First-principles data

formula  case  theory  remark  result
the reaction CH3CHCH2* → CH3CHCH* + H* on Ru/Si-terminated CsCl-type RuSi(110)  -  RPBE//rev-vdW-DF2  -  ETS − EIS, with the adsorbed reactant as initial state 0.92 eV; apparent activation energy relative to the gas-phase reactant 0.87 eV
the reaction Ti(CH3C(CH3)O)* → Ti* + CH3C(CH3)O* on Si-terminated C49-TiSi2(021) (axes a < c < b)  -  r²SCAN+rVV10//rev-vdW-DF2  the same calculation in rev-vdW-DF2 missed its lab check; the saddle has no imaginary mode on a rigid slab  ETS − EIS, with the adsorbed reactant as initial state 1.32 eV
Al(CH3CH(CH2)CH3)(Me-amd)_ad → Al(Me-amd)_ad + CH3CH(CH2)CH3_ad on an Al3Sc(111) slab with a mixed Al/Sc top layer  Me-amd: N,N'-dimethylacetamidinate  RPBE//rev-vdW-DF2  -  ETS − EIS, with the adsorbed reactant as initial state 0.91 eV
CH2CHCH* → CHCHCH* + H* on Al/Rh-terminated RhAl(110)  -  r²SCAN+rVV10//rev-vdW-DF2  the same calculation in rev-vdW-DF2 missed its lab check  ETS − EIS, with the adsorbed reactant as initial state 0.57 eV
the reaction Mo(CO)3* → Mo(CO)2* + CO* on Mo(321)  -  r²SCAN+rVV10//rev-vdW-DF2  the same calculation in rev-vdW-DF2 missed its lab check  ETS − EIS, with the adsorbed reactant as initial state 0.44 eV
I elimination from adsorbed cyclo[CH(SiI3)CHCHCHCH] to adsorbed cyclo[CH(SiI2)CHCHCHCH] plus adsorbed I on the Si-terminated Mo3Si(110) surface  -  r²SCAN+rVV10//rev-vdW-DF2  the same calculation in rev-vdW-DF2 missed its lab check  ETS − EIS, with the adsorbed reactant as initial state 0.41 eV; apparent activation energy relative to the gas-phase reactant -1.90 eV
reaction Mo((CH3)3CN)2* → Mo((CH3)3CN)* + (CH3)3CN* on Si-terminated hexagonal MoSi2(10-11)  -  r²SCAN+rVV10//rev-vdW-DF2  the same calculation in rev-vdW-DF2 missed its lab check  ETS − EIS, with the adsorbed reactant as initial state 0.68 eV
conversion of cyclo[CH(SiCl3)CHCHCHCH]* to cyclo[CH(SiCl2)CHCHCHCH]* + Cl* over PtSi(011) (Si-terminated, axes chosen so that b < a < c)  -  optB88-vdW//rev-vdW-DF2  the same calculation in rev-vdW-DF2 missed its lab check  ETS − EIS, with the adsorbed reactant as initial state 1.10 eV; apparent activation energy relative to the gas-phase reactant -1.10 eV
elementary step Ir(CH2CHCH2)2* + * → Ir(CH2CHCH2)(CH2CHCH)* + H* on Ir(111)  -  rev-vdW-DF2  this method missed its lab check; the barrier may be far too high, as the path may not begin at the reactant's lowest pose  ETS − EIS, with the adsorbed reactant as initial state 0.65 eV
ring opening of adsorbed cyclo[C(CHCH3)CHCHCHCH] to adsorbed CH3CHC(CH)CHCHCH on Si-terminated CoSi2(111)  -  RPBE//rev-vdW-DF2  -  ETS − EIS, with the adsorbed reactant as initial state 1.07 eV; apparent activation energy relative to the gas-phase reactant 0.84 eV
cleavage of chlorine from surface-bound Ta(CH3)2Cl2, with Ta(CH3)2Cl and Cl both staying adsorbed, on Al3Ta(110) terminated by aluminum  -  rev-vdW-DF2  this method missed its lab check  ETS − EIS, with the adsorbed reactant as initial state 0.53 eV
splitting of surface-bound MoF5 into surface-bound MoF4 and one fluorine adatom on the (001) face of beta-Mo2N terminated by molybdenum and nitrogen  -  r²SCAN+rVV10//rev-vdW-DF2  the same calculation in rev-vdW-DF2 missed its lab check; may include the slab's own magnetism; it probably has a faster way to split  ETS − EIS, with the adsorbed reactant as initial state 1.04 eV; apparent activation energy relative to the gas-phase reactant -5.35 eV
CHCHCHC* → CCHCHC* + H* on Al/Ir-terminated IrAl(110)  -  rev-vdW-DF2  this method missed its lab check  ETS − EIS, with the adsorbed reactant as initial state 0.34 eV
cleavage of hydrogen from surface-bound RuO3(OH), with RuO4 and H both staying adsorbed, on RuAl(100) terminated by aluminum  -  RPBE//rev-vdW-DF2  -  ETS − EIS, with the adsorbed reactant as initial state 1.74 eV
elementary step BHCl* + * → BCl* + H* on Rh(211)  -  r²SCAN+rVV10//rev-vdW-DF2  the same calculation in rev-vdW-DF2 missed its lab check; the slab's lower magnetic state isn't used  ETS − EIS, with the adsorbed reactant as initial state 0.03 eV
N(CH3)3* → CH3N(CH2)CH3* + H* on Al/Ni-terminated NiAl(110)  -  optB88-vdW//rev-vdW-DF2  the same calculation in rev-vdW-DF2 missed its lab check  ETS − EIS, with the adsorbed reactant as initial state 1.41 eV; apparent activation energy relative to the gas-phase reactant 0.31 eV
elementary step BH3* + * → BH2* + H* on Ru(0001)  -  optB88-vdW//rev-vdW-DF2  the same calculation in rev-vdW-DF2 missed its lab check  ETS − EIS, with the adsorbed reactant as initial state 0.32 eV; apparent activation energy relative to the gas-phase reactant -2.44 eV
the reaction Co(CH2CHCH2)* → Co* + CH2CHCH2* on Co/Si-terminated CoSi(100)  -  r²SCAN+rVV10//rev-vdW-DF2  the same calculation in rev-vdW-DF2 missed its lab check; the energy of spin polarization is rev-vdW-DF2's; may be too high, as its change with spin is borrowed; DFT didn't follow the whole path; the slab's lower magnetic state isn't used  ETS − EIS, with the adsorbed reactant as initial state 1.47 eV
reaction CN* → C* + N* on Si-terminated NiSi2(111)  -  optB88-vdW//rev-vdW-DF2  the same calculation in rev-vdW-DF2 missed its lab check; the surface itself rearranges; a much lower path may exist  ETS − EIS, with the adsorbed reactant as initial state 2.78 eV
reaction AlCpCl2* → AlCl2* + (Cp)* on Al-terminated γ-TiAl(110)  -  RPBE//rev-vdW-DF2  -  ETS − EIS, with the adsorbed reactant as initial state 0.40 eV; apparent activation energy relative to the gas-phase reactant -0.42 eV
WO(OH)(ads) → WO(ads) + OH(ads) on Si-terminated t-WSi2(112)  -  optB88-vdW//rev-vdW-DF2  the same calculation in rev-vdW-DF2 missed its lab check  ETS − EIS, with the adsorbed reactant as initial state 0.44 eV
reaction C6H6* → CHCHCHCHCHCH* on Cu(111)  -  rev-vdW-DF2  this method missed its lab check  ETS − EIS, with the adsorbed reactant as initial state 2.18 eV; apparent activation energy relative to the gas-phase reactant 1.61 eV
Ta(CH3)2(NH3)Cl2* → Ta(CH3)2(NH2)Cl2* + H* on the N-terminated ε-TaN(10-11) surface  -  r²SCAN+rVV10//rev-vdW-DF2  the same calculation in rev-vdW-DF2 missed its lab check; further bonds break past the saddle  ETS − EIS, with the adsorbed reactant as initial state 1.00 eV
the reaction Al(CH3)3Cl* → Al(CH3)2Cl* + CH3* on Al-terminated Al3Ti(110)  -  rev-vdW-DF2  this method missed its lab check  ETS − EIS, with the adsorbed reactant as initial state 0.31 eV